interstitial O near the SiO2/4H-SiC interfaces on both polar faces, 5.0 Å into the amorphous SiO2 from interface 2, the C face, (000-1), of 4H-SiC against SiO2, bonded to 2 Si at charge 0, bonded to 2 Si at charge -2
functional: TASK
remark: one site in one model; shallow levels aren't counted; includes a wider rearrangement of the stack; the defect moves or rebonds away from this site; its depth differs with its charge
stable charge state in the p-type limit (E_F at the top of the 4H-SiC valence band): 0.00 e
stable charge state at the CBM of 4H-SiC: -2 e